Computed values

With LAK on r2SCAN geometries, we obtain for an H atom (of a hydroxyl; nearest O at 0.974 and 2.43 Å; its O has Ga at 1.92 Å (which has 4 O), In at 2.17 Å (5 O)) at interstitial H (charge -1; as a hydroxyl; nearest metals Ga at 2.4 Å, In at 2.7 Å, In at 2.8 Å, Ga at 3.0 Å and Ga at 3.1 Å) in amorphous indium-gallium oxide (1:1 In:Ga) (remark: such values missed their lab check, which had only other elements; a learned potential made the glass; it may ionize in a larger cell; metals trap two of the electrons, and in HSE06 such forms are almost never as stable as charge +1) an electric quadrupole coupling constant C_Q of the ²H nucleus of 0.277 MHz and a ηQ of 0.07.